DFT results

Within SevenNet-l3i5 (machine-learned potential), AlIn₄N₅ [No. 160] is found to have a lowest optical-branch frequency at the BZ center (negative for an imaginary mode) of 54.45 cm^-1.